ordered Cs0.2K0.4Rb0.4F (C2/m) (-1% [001] uniaxial strain) was studied in r2SCAN meta-GGA, where its lowest optical phonon at the zone centre (negative if imaginary) equals 48.98 cm⁻¹, its mean electronic relative permittivity equals 2.069 and its long-wavelength refractive index (mean over directions) equals 1.438.
ordered Ag2Te0.75Se0.25 (P1) was studied in PET-OMAD-S+D3(BJ) (machine-learned potential), where its shear modulus (Hill average) equals 10.30 GPa, its Young's modulus (Hill average) equals 29.24 GPa, its highest zone-centre vibration of the computed cell equals 200.8 cm⁻¹, its energy of mixing from Ag2Te and Ag2Se in the P212121 structure equals 4.463 meV/atom, its Poisson's ratio (Hill average) equals 0.419 and its longitudinal speed of sound in a polycrystal equals 2.848 km/s.
Ga2AlNP2 (Imm2) (at p = 4 GPa) was studied in PET-OMat-S (machine-learned potential), where its volume equals 16.5 Å³ per atom.
RbNaTeI6 (P312) was studied in PET-MAD-S 1.6 (machine-learned potential) (remark: doubtful: it relaxed to a cell whose proportions differ from the given one's by over 8%), where its lowest optical phonon at the zone centre (negative if imaginary) equals 14.90 cm⁻¹.
Within DFT (PBEsol), ordered AlP0.8As0.2 (I-4m2) is found to have a transverse speed of sound in a polycrystal of 4.093 km/s and an elastic Debye temperature of 492.5 K.
InB4NAs4 (R3m) (biaxial ε∥ = +2.4%, (10-10) plane) was studied in HSE06 hybrid DFT, where its computed band gap equals 0.63 eV.
In4Al3As2Bi5 (R3m) was studied in DFT (PBEsol), where its energy of formation equals 0.03 eV per atom.
strontium carbonate (R3m) was studied in rev-vdW-DF2, where its energy of formation equals -2.42 eV per atom. In the lab, SrCO3 (Pnma) shows a formation enthalpy of -1220.1 kJ/mol (298 K).
Within HSE06 hybrid DFT, Ca2Zn3Se5 (R3m) is found to have a computed band gap of 2.39 eV.
Within DFT (PBEsol), MgNiAl2 (Cmcm) is found to have an energy of formation of -0.37 eV per atom.
Within MACE-MPA-0 (machine-learned potential), SrMgO4 (C2) is found to have a volume of 12.7 Å³ per atom.
Within HSE12s, Ni2AuGa (P4/mmm) (+2.4% biaxial strain in the (001) plane, other dimensions held) is found to have a lowest optical phonon at the zone centre (negative if imaginary) of 81.25 cm⁻¹.